Computed values

clean NiSi(010) surface (indexed in Pnma with b as the shortest axis), C atom (in C8H13Pt; bonded to 3 H and Pt; C-Pt 2.07 Å) of reacted Pt(MeCp)Me3 (split into C8H13Pt (on Si) and CH3 (on Si)), surface coverage 0.89 nm⁻² by RPBE ΔSCF on r2SCAN+rVV10 geometries (remark: its lab check passed, but had no case like this; the thin slab distorts; the surface is metastable, as it has a lower form; other products may be lower) => carbon 1s electron binding energy below the Fermi level after calibration against a single experimental peak 283.99 eV
(32-52) TB in WC-type MoP by PBEsol (remark: not checked against measurements) => grain boundary energy 1.694 J/m²
non-crystalline InGaZnO4 bearing 6.9 surface OH groups per nm², reaction O-H* + SiHCl3 → O-SiHCl2* + HCl (first ligand exchange), cell area 1.16 nm² by r2SCAN+rVV10 (remark: one patch of a glass that a learned potential made) => ΔZPE‡ relative to the separated reactants 0.02 eV, reaction zero-point energy change ΔZPE (infinitely separated reactants to infinitely separated products) -0.09 eV
dissociative electron capture by gaseous ZnF(NH2) to form the ZnF⁻ anion and neutral NH2 by CCSD(T)//ωB97X-D3(BJ) (remark: not checked against measurements) => thermochemical onset at 0 K 1.68 eV
amorphous indium gallium zinc oxide with an atomic ratio of In:Ga:Zn = 4:2:3, O atom (bonded to 2 In and 2 Zn; 2.59 Å from the defect) at interstitial H (charge -1; as H on metal; nearest metals Zn at 1.6 Å, Zn at 2.0 Å, Ga at 2.5 Å, In at 3.2 Å and In at 3.2 Å) by HSE06 on r2SCAN geometries (remark: such values missed their lab check; a learned potential made the glass; usually not the lowest form at this charge; the sign means little, as η is near 1) => ¹⁷O quadrupolar coupling constant C_Q 1.84 MHz
conversion of the ring species cyclo[CCCH2CH2CCCH2CH]* to cyclo[CCCH2CHCCCHCH2]* with release of H* onto Rh(211) by rev-vdW-DF2 => C–H distance in the transition state, breaking bond 1.58 Å, ν_imag of the transition state (magnitude, slab frozen) 852 1/cm, total net Bader charge of the adsorbed species in the TS geometry -0.65 e, zero-point energy correction to the forward activation energy -0.16 eV
gaseous Mo(C2H4)(CO)3, name: tricarbonyl(ethylene)molybdenum by ωB97M-V//ωB97X-D3(BJ) => E(cation//cation) − E(cation//neutral) -0.36 eV, ΔE for anion relaxation from the neutral equilibrium structure -0.19 eV
β-Si3N4 (P63/m), interstitial N, net spin 0 μB at charge +1 and 1 μB at charge 0 by HSE06 (remark: such energies were too low in their lab check) => Eem^vert (e⁻ capture, initial q = +1) 3.48 eV, E_abs for electron photoemission to the conduction band from q = 0 (vertical) 5.61 eV, vertical emission energy for recombination of a valence band hole with the defect in charge state 0 0.16 eV, vertical valence-band-to-defect transition energy, initial charge +1 2.29 eV
bare monoclinic HfO2(-111) slab, one impact of a neutral 50 eV Ar atom, incident along the normal, aimed at a point 0.1 Å from the middle of the widest gap between the top atoms, on a line that passes 0.30 Å from O 2.0 Å below the top and 1.78 Å from Hf 1.5 Å below the top, slab at 0 K, depths below the host's highest atom, negative above it by r2SCAN molecular dynamics (remark: one trajectory, not a mean) => projectile depth d(t = 0.8 fs) -2.57 Å, projectile depth d(t = 5 fs) -1.92 Å, projectile depth d(t = 9.2 fs) -1.27 Å, projectile depth d(t = 13.4 fs) -0.62 Å, projectile depth d(t = 17.7 fs) 0.03 Å, projectile depth d(t = 22.5 fs) 0.66 Å
isolated neutral Os–Bi atom pair, unrestricted formalism, lowest electronic state obtained by scalar-relativistic r2SCAN => expectation value of S² at a separation of 1.6 Å 0.76, expectation value of S² at a separation of 1.8 Å 0.77, expectation value of S² at a separation of 2 Å 0.81, expectation value of S² at a separation of 2.2 Å 1.01, expectation value of S² at a separation of 2.4 Å 1.52
α-cristobalite SiO2(101) with 4.9 single silanols per nm², band of the torsion of OH bonded to Si (mixed with the symmetric N-C stretch of CH3 bonded to N; the 2nd highest in wavenumber of 3 such; one mode per cell) at the reacting site after the step O-H* + SiMe2(NMe2)2 → O-SiMe(NMe2)2* + CH4, 1.6 nm² cell by PBEsol (remark: not checked against measurements; the product may have lower forms; rough, from few k-points) => IR intensity per cell summed over both in-plane directions 130 km/mol
amorphous indium gallium zinc oxide with an atomic ratio of In:Ga:Zn = 2:1:1, Zn atom (bonded to 4 O; 3.53 Å from the defect) at interstitial H (charge -1; as a hydroxyl; nearest metals Zn at 2.4 Å, Zn at 2.5 Å, In at 2.6 Å, In at 2.8 Å and In at 3.0 Å) by r²SCAN (remark: not checked against measurements; a learned potential made the glass; metals trap two of the electrons, and in HSE06 such forms are almost never as stable as charge +1; without the cell's charged background, about 0.2 eV higher per unit of positive charge; with the core hole its sign may differ) => Zn 1s XPS binding energy shift (initial-state approximation) referenced to the mean of all Zn sites in the defect-free film -0.16 eV, change in the atom's initial-state Zn 1s binding energy on introducing the defect -0.07 eV
CHC adlayer/MoSi2(10-11) (hexagonal phase, Si-terminated), supercell area of 1.07 nm² by rev-vdW-DF2 (remark: lies above a mixture of thinner and denser layers in rev-vdW-DF2) => work function at an adsorbate density of 5.6 nm⁻² 3.97 eV, average Bader charge per adsorbate at a coverage of 5.6 nm⁻² -2.02 e
gas-phase dissociative ionization e⁻ + Ge(allyl)2 → Ge(allyl)⁺ + allyl + 2 e⁻ by ωB97M-V//ωB97X-D3(BJ) (remark: not checked against measurements) => thermochemical onset at 0 K 8.57 eV
CH2ICHO adsorbed on Ru(0001) by rev-vdW-DF2 (remark: some starts fell apart, so it may be short-lived) => ΔZPE of adsorption -0.01 eV, Bader charge on the adsorbate (net) -0.52 e, work function change upon adsorption at one adsorbate per 1.02 nm² -0.80 eV, highest harmonic wavenumber of the adsorbate 3021 1/cm
intermediate formed when MoOF4 undergoes gas-phase ligand exchange with AlH3 to yield MoH(O)F3 and AlH2F, in the singlet state, with the new bonds and those yet to be cleaved by PW6B95-D3(BJ)//ωB97X-D3(BJ) (ωB97X-V for some structures) (remark: not checked against measurements) => 298 K enthalpy referenced to the isolated reactants -135.7 kJ/mol